r²SCAN on r²SCAN+rVV10 geometries run on ZrO₂(-111) (monoclinic, hydroxylated, bridging OH at 4.5 nm⁻²), Zr atom (in C7H12NZr; bonded to H, N and 5 C, and to 2 O of the surface) of the adsorbed product of the step O-Zr(C5H5)(NMe2)2* → O-ZrH(C5H5)(NMe2)* + MeN=CH2 (earlier: ZrCp(NMe2)3 binds at O-H and loses NMe2 as HNMe2), adsorbed at an areal density of 0.75/nm² (remark: the product may have lower forms) finished: Bader charge of Zr (ground state) = 2.31 e, Bader charge of Zr (with the core hole, counting its charge) = 2.20 e, adsorbate's gain of Bader electrons with the core hole (which overstates the charge transfer) = 0.43